DFT results

At the HSE06 level, substitutional F at the O site in low-density amorphous InGaZnO4 (ρ = 4.75 g/cm³) (parent site O, CN = 3: Ga (1.82 Å), In (2.07 Å), In (2.17 Å)) (remark: a learned potential made the glass; not checked against measurements; one site in one model) shows an O vacancy filling energy relative to ½F2 (q = 0 empty, q = +1 filled, EF at the CBM, negative if exothermic) of -3.81 eV and an O vacancy filling energy relative to ½F2 (q = +2 empty, q = +1 filled, EF at the CBM, negative if exothermic) of -5.78 eV.
According to rev-vdW-DF2//r2SCAN+rVV10, COS on low-cristobalite SiO2(101) with OSiMe3 and OH densities of 2.4 and 2.4 per nm², respectively (coverage 0.61 per nm², reacted: C2H3SO (with CH3 from the surface, on Si)) (remark: not checked against measurements; one of several forms of this termination; other products may be lower) has a reactive adsorption energy from the gas (negative if exothermic) of -0.77 eV.